DFT results

| Compound | Case | Functional | Remark | Initial-state O 1s binding-energy shift (relative to its element's mean in the defect-free film) [eV] | Initial-state O 1s binding-energy shift (relative to the same atom without the defect) [eV] |
|---|---|---|---|---|---|
| low-density amorphous InGaZnO4 (5.53 g/cm³) | O atom (bonded to 3 In and 1 Ga; 3.66 Å from the defect) at interstitial H (charge +1; as a hydroxyl; nearest metals In at 2.6 Å, In at 2.6 Å, In at 2.7 Å, Ga at 2.8 Å and Ga at 2.8 Å) | r2SCAN meta-GGA | not checked against measurements; a learned potential made the glass; includes a lasting rearrangement of the glass; without the cell's charged background, about 0.2 eV higher per unit of positive charge; with the core hole its sign may differ | 0.71 | 0.09 |